Crystal	Space group	Case	Functional	Remark	Result
cubic GaSb	F-43m	(111) coherent twin boundary, rotation twin, 3% compression along the plane normal, enthalpy at that constant normal stress, repeat distance 34 Å	TASK on r²SCAN geometries	not checked against measurements; a shift away from the gap comes only from the repetition	computed band gap narrowing 0.044 eV; valence band edge relative to the perfect crystal's -0.004 eV; conduction band edge relative to the perfect crystal's -0.049 eV
V_O defect in amorphous InGaZnO₄	-	Fermi level at the conduction band edge, relative to ½O₂	HISS	a learned potential made the glass; not checked against measurements; some of its traps are shallow in r2SCAN, and may ionise in a larger cell	standard deviation over sites of the formation energy (charge 0) 0.51 eV
interstitial molecular O₂ in amorphous In-Ga-Zn-O with In:Ga:Zn of 2:3:1	-	site bordering a void, geometry at charge 0: spin-triplet O₂, both O atoms without metal bonds	DD-PBE0	a learned potential made the glass; not checked against measurements, and a related check on crystals missed; one site in one model	transition level below conduction band (0/-2) 1.08 eV
gas-phase dissociative electron attachment e⁻ + i-C4H10 → iBu⁻ + H	-	parent molecule: isobutane	B2GP-PLYP-D3(BJ)//ωB97X-D3(BJ)	not checked against measurements	thermochemical threshold energy at 0 K 4.24 eV
Ge in place of one Ru atom in the top plane of the stepped Ru(10-15) surface	-	-	BEEF-vdW on rescaled rev-vdW-DF2 geometries	the same calculation in rev-vdW-DF2 missed its lab check on pure metals	substitution energy (Ge taken from solid Ge, Ru returned to solid Ru) -2.01 eV; segregation energy (from the like site 3.9 Å deep, negative if this site is favored) -2.19 eV
polar Pca2₁ phase of HfO₂ with 3.12 cat.% Co and compensating vacancies on 1.56% of O sites	-	0 GPa, one Hf₃₁CoO₆₃ quasirandom supercell, spatially uniform +P to −P switching, cross-plane oxygen motion through Pbcm	PBEsol	not checked against measurements	switching barrier 159.0 meV per formula unit; energy of the reversed state relative to the start, with the dopants left in place 0.0 meV per formula unit; spontaneous polarization (half the charge switched along c) 66.8 μC/cm²
cyclo[CH(SiH3)CHCHCHCH] adsorbed on Si-terminated NiSi2(111)	-	-	r²SCAN+rVV10//rev-vdW-DF2	the same calculation in rev-vdW-DF2 missed its lab check	adsorption energy (negative if bound) -1.48 eV; formation energy (against SiH4(g), CH4(g) and H2(g)) 5.28 eV
amorphous In-Zn-O with In:Zn = 1:2	-	Zn atom (bonded to 4 O; 2.98 Å from the defect) (the higher in shift of 2 such) at an O vacancy (charge 0; the missing O was bonded to 2 In and 2 Zn; nearest metals In at 1.5 Å, Zn at 1.9 Å, In at 2.6 Å, Zn at 3.0 Å and Zn at 3.0 Å)	r²SCAN	not checked against measurements; a learned potential made the glass; with the core hole its sign may differ	initial-state Zn 1s binding-energy shift (relative to its element's mean in the defect-free film) 0.65 eV; initial-state Zn 1s binding-energy shift (relative to the same atom without the defect) 0.17 eV
clean c-TaN(100) with a distorted structure	-	C atom (bonded to H and 2 O, and to N of the surface) of intact adsorbed HCOOH, θ = 0.65 nm⁻²	PBEsol ΔSCF on r²SCAN+rVV10 geometries	its lab check passed, but had no case like this; the thin slab distorts; the surface is metastable, as it has a lower form; the slab is probably too thin, so it may be 0.4 eV off; at best metastable, as a reacted form is lower	core-level C 1s binding energy (from the Fermi level, calibrated to one measured line) 288.60 eV
the reactant complex of the gas-phase oxidative addition Mo(CO)5 + CH3OH → MoH(CH3O)(CO)5	-	singlet	r²SCAN-D4//ωB97X-D3(BJ)	not checked against measurements	enthalpy at 298 K relative to the separated reactants -92.0 kJ/mol
fluorinated β-Ga₂O₃(010), θ(F) = 11.6 nm⁻²	-	reaction Ga* + 3 F* + iPrOH(g) → Ga vacancy + GaF2(OiPr)(g) + HF(g) at a top Ga atom (originally bonded to 3 F and 2 O), 1.37 nm² supercell	ωB97M-V//r²SCAN+rVV10	r2SCAN+rVV10 missed its lab check on which materials etch; the surface is metastable, as it has a lower form	overall reaction energy per atom removed 5.04 eV
anatase TiO2 with 1 Dy for Ti and 1 interstitial H in 8 formula units	-	lowest arrangement found, stress-free, space group P1, the ideal anatase cell's axes a ≤ b, single domain at 0 K and fixed strain	PBEsol	the same calculation in r2SCAN+rVV10 missed its lab check; functionals disagree over twofold along one direction; the cell is polar, so this may be a frozen ferroelectric's response	mean static permittivity 55.5; static permittivity along a 43.4; static permittivity along b 97.5; static permittivity along c 25.4
clean copper (111) surface	-	inhibitor layer of trimethoxy(phenyl)silane (bound by SiPh(OMe)3 → SiC9H13O3* + ½ H2), in-plane cell area 1.48 nm², areal density of 0.7 molecules/nm²	r²SCAN+rVV10	this layer may not form	fraction of the surface covered by the molecules' van der Waals spheres 0.42; diameter of the widest opening 6.0 Å; mean height of the molecules' top atoms above the surface 6.4 Å
cubic Rh	Fm-3m	freestanding 2.28-nm-thick (100)-oriented thin film, 12-monolayer film, J ∥ [011], 300 K	PBEsol + non-self-consistent spin-orbit coupling on rescaled r²SCAN geometries	not checked against measurements	ballistic conductance per width (Fermi level shifted by -0.2 eV) 49.3 G₀/nm; ballistic conductance per width (Fermi level shifted by -0.1 eV) 49.0 G₀/nm; ballistic conductance per width (Fermi level shifted by +0.1 eV) 50.3 G₀/nm; ballistic conductance per width (Fermi level shifted by +0.2 eV) 51.1 G₀/nm
wurtzite Al0.75Sc0.25N with Be on 8.33% of the cation sites and O on 8.33% of the anion sites	-	stress-free, one quasi-random Al32Sc12Be4N44O4 cell	r²SCAN+rVV10	-	mean Born effective charge of Al (perpendicular to c) 2.60 e; mean Born effective charge of Al (along c) 2.73 e; mean Born effective charge of Be (perpendicular to c) 1.74 e; mean Born effective charge of Be (along c) 1.92 e; mean Born effective charge of Sc (perpendicular to c) 2.98 e; mean Born effective charge of Sc (along c) 3.29 e
exchange reaction MoOF₄(g) + AlH₃(g) → MoH(O)F₃(g) + AlH₂F(g)	-	-	r²SCAN-D4//ωB97X-D3(BJ)	not checked against measurements	reaction enthalpy at 298 K -60.2 kJ/mol
α-cristobalite SiO₂(101) (initially 4.9 F/nm²) after 1.8 (O → 2 F) exchanges per nm²	-	1.63 nm² supercell	r²SCAN+rVV10	-	mean Bader charge (added F bonded to 1 Si) -0.86 e; mean F-Si bond length (added F bonded to 1 Si) 1.573 Å
fragmentation of a free BeI molecule into atomic beryllium and the I⁻ anion upon electron capture	-	-	B2GP-PLYP-D3(BJ)//ωB97X-D3(BJ)	not checked against measurements	thermochemical threshold energy at 0 K -0.53 eV
W	Im-3m	Pt on W's site	PBEsol	this method missed its lab check	isotropic principal value of the elastic dipole (positive if it expands the crystal) -0.5 eV
gaseous HfCl2(NEtMe)	-	name: dichloro(ethylmethylamido)hafnium	ωB97X-D3(BJ)	-	Hf-Cl distance (center to ligand) 2.357 Å; Hf-N distance 2.003 Å; Cl-Hf-Cl angle 121 degrees; smallest Cl-Hf-N angle 117 degrees; largest Cl-Hf-N angle 122 degrees
slab model of the tetragonal ZrO₂ (101) surface (P42/nmc, free-standing, 5 cation layers)	-	H₂O adsorbed on both surfaces at 2 per 45 Å² each, indexed to lattice parameters 3.6, 3.6 and 5.2 Å	r²SCAN+rVV10	not checked against measurements; sensitive to the arrangement of H; the k-mesh can miss a band edge	ionisation energy (mean of both faces) 6.88 eV; electron affinity (mean of both faces) 2.23 eV; computed band gap (counting any surface states) 4.7 eV
diamond (C)	-	aluminum-vacancy complex, lowest-energy structure taken separately for each charge	r²SCAN	-	lowest principal value of the elastic dipole (positive if it expands the crystal) (charge -1, Fermi level at the valence band top) -10.8 eV; middle principal value of the elastic dipole (positive if it expands the crystal) (charge -1, Fermi level at the valence band top) 25.5 eV; highest principal value of the elastic dipole (positive if it expands the crystal) (charge -1, Fermi level at the valence band top) 25.5 eV
otherwise H-saturated Si(001)(2×1) containing rebonded SB steps	-	reaction SiHCl3(g) → SiCl3* + H* (dissociative adsorption) at the two atoms of the upper terrace's last dimer (bare Si and bare Si), 4.73 nm² supercell	transition-state theory on RPBE//r²SCAN+rVV10	r2SCAN+rVV10 missed its lab check on barriers	log10 of the rate of crossing the barrier in s⁻¹ (from the gas at 1 Torr, per free site, 400 °C) -3.4; log10 of the rate of crossing the barrier in s⁻¹ (from the gas at 1 Torr, per free site, 600 °C) -2.3; log10 of the rate of crossing the barrier in s⁻¹ (from the gas at 1 Torr, per free site, 800 °C) -1.6; log10 of the rate of crossing the barrier in s⁻¹ (from the gas at 1 Torr, per free site, 1000 °C) -1.0
TiN	Fm-3m	free-standing 0.85 nm thick (100) film, 4 atomic layers, 300 K, current along [001]	r²SCAN	not checked against measurements	ballistic conductance per width (Fermi level shifted by -0.2 eV) 9.97 G₀/nm; ballistic conductance per width (Fermi level shifted by -0.1 eV) 10.7 G₀/nm; ballistic conductance per width (Fermi level shifted by +0.1 eV) 13.3 G₀/nm; ballistic conductance per width (Fermi level shifted by +0.2 eV) 14.2 G₀/nm
halite-type Ga₀.₇₅Sc₀.₂₅N with lanthanum replacing 8.33% of the host cations	-	σ = 0, single SQS configuration, Ga₃₂Sc₁₂La₄N₄₈	LDA	the same calculation in r2SCAN+rVV10 missed its lab check	energy relative to the wurtzite phase 389.0 meV per formula unit
ALD surface step MoO₂Cl₂* + H* → MoO₂Cl* + HCl* on Mo(110) with 10.7 nm⁻² of preadsorbed H	-	supercell area of 1.12 nm²	harmonic transition-state theory on rev-vdW-DF2	this method missed its lab check on clean surfaces' barriers; the layer rearranges into a higher form than its reference, and a lower one may exist; it may split as it lands; only an estimate, as no saddle converged; may be too fast, as any rise to the separated fragments isn't counted	log10 of the forward rate constant in s⁻¹ (200 °C, per site at unit coverages) -7.4; log10 of the forward rate constant in s⁻¹ (300 °C, per site at unit coverages) -3.3; log10 of the forward rate constant in s⁻¹ (400 °C, per site at unit coverages) -0.5
gaseous CrMe⁺	-	quintet, cation of: methylchromium	ωB97X-D3(BJ)	-	Cr-C distance 2.002 Å
an isolated pair of neutral Ar and Sr atoms	-	lowest electronic state found, classical scattering by the repulsive part of the potential, by centre-of-mass energy	scalar-relativistic r²SCAN	not checked against measurements	momentum-transfer cross section (at 100 eV) 4.51 Å²; momentum-transfer cross section (at 300 eV) 2.55 Å²; momentum-transfer cross section (at 1000 eV) 1.21 Å²; momentum-transfer cross section (at 3000 eV) 0.578 Å²
beta-WB	-	r2SCAN-optimized geometry with lattice parameters c < a < b	r²SCAN	-	ballistic conductance per area (across the (111) plane) 1.05 ×10¹⁵ S/m²
gas-phase electron-impact dissociative ionization (CF₃CO)₂O + e⁻ → CF₃C(O)OC(O)CF₂⁺ (rearranged) + F + 2e⁻	-	parent molecule: trifluoroacetic anhydride	ωB97M-V//ωB97X-D3(BJ)	-	thermochemical threshold energy at 0 K 12.92 eV
2H-WSe₂	P6₃/mmc	carbon replacing selenium	HSE06	-	transition level above valence band (0/-1) 0.81 eV; transition level below conduction band (0/-1) 0.71 eV
Σ61 (954)[-111] symmetric tilt grain boundary in fcc Ir	-	-	r²SCAN	not checked against measurements	work of separation 4.55 J/m²